We ran SevenNet-0 (machine-learned potential) on monoclinic Ca2Ge3O8 [C2/m] and found that its lowest optical phonon at the zone centre (negative if imaginary) is 118.2 cm⁻¹.
When monoclinic ordered Cu2Si0.5Ge0.5S3 [Cm] is calculated with PET-OMat-S (machine-learned potential), the lowest optical phonon at the zone centre (negative if imaginary) is 60.34 cm⁻¹.
We ran r²SCAN on hexagonal Mo3Ta4 [P6/mmm] and found that its lowest optical phonon at the zone centre (negative if imaginary) is 90.99 cm⁻¹.
We ran HSE06+D3 on alpha-CO (at 1 GPa) and found that its lowest optical phonon at the zone centre (negative if imaginary) is 52.82 cm⁻¹.
We ran HSE on ThCr2Si2-type Ni2LaAs2 (-1.5% biaxial strain in the (001) plane) and found that its lowest optical phonon at the zone centre (negative if imaginary) is 64.62 cm⁻¹.
When orthorhombic GaInO3 [Pcca] is calculated with r²SCAN, the lowest optical phonon at the zone centre (negative if imaginary) is 81.20 cm⁻¹, the mean electronic relative permittivity is 4.192 and the long-wavelength refractive index (mean over directions) is 2.047.
We ran GGA-PBEsol on MgSiPSb [I212121] (on the lattice of MgSiPAs) and found that its lowest optical phonon at the zone centre (negative if imaginary) is -25.52 cm⁻¹.
When monoclinic ordered Ta0.25Nb0.75 [P2/m] is calculated with PET-MAD-S 1.6 (machine-learned potential), the lowest optical phonon at the zone centre (negative if imaginary) is 84.47 cm⁻¹.
When Mg3Hg4S5Se2 [R3m] is calculated with r²SCAN, the lowest optical phonon at the zone centre (negative if imaginary) is 17.15 cm⁻¹.
We ran r²SCAN on cubic PbRhTiLi [F-43m] (-0.5% uniaxial strain along [001]) and found that its lowest optical phonon at the zone centre (negative if imaginary) is 161.7 cm⁻¹, its mean electronic relative permittivity is 21.18 and its long-wavelength refractive index (mean over directions) is 4.602.
We ran HSE on tetragonal PtFeCaSi2 [I-4m2] and found that its lowest optical phonon at the zone centre (negative if imaginary) is 172.5 cm⁻¹.
When rhombohedral ordered Mg0.25Cd0.25Zn0.5Te [R3m] is calculated with r²SCAN, the lowest optical phonon at the zone centre (negative if imaginary) is 26.18 cm⁻¹, the mean lattice thermal conductivity at 300 K is 5.511 W/(m K), the lattice thermal conductivity across the c axis at 300 K is 6.267 W/(m K) and the mean lattice thermal conductivity at 300 K with a single isotope of each element is 5.673 W/(m K).
When hexagonal HfSiC2 [P63mc] is calculated with GGA-PBEsol, the lowest optical phonon at the zone centre (negative if imaginary) is 44.44 cm⁻¹.
When trigonal Sn4Ge7C [P3m1] is calculated with PET-OMat-S (machine-learned potential), the lowest optical phonon at the zone centre (negative if imaginary) is 23.95 cm⁻¹.
When tetragonal Au2RhSc [P4/mmm] (-1.5% uniaxial strain along [110]) is calculated with HSE, the lowest optical phonon at the zone centre (negative if imaginary) is 93.04 cm⁻¹.
When cubic Cu2LaMg [Fm-3m] (+3.6% biaxial strain in the (111) plane) is calculated with HSE, the lowest optical phonon at the zone centre (negative if imaginary) is 49.40 cm⁻¹.